| Compound | Space group | System | Functional | Result |
|---|---|---|---|---|
| Nb₂MoCu | P4/mmm, #123 | - | PET-OMat-S (machine-learned potential) | elastic constant C44 55.78 GPa; Poisson's ratio (Hill average) 0.342; longitudinal speed of sound in a polycrystal 5.473 km/s; transverse speed of sound in a polycrystal 2.684 km/s; elastic Debye temperature 355.0 K |
| Pt₄NiAg | P4/mmm, #123 | spins ferromagnetic | LDA | net moment 0.2 μB per atom |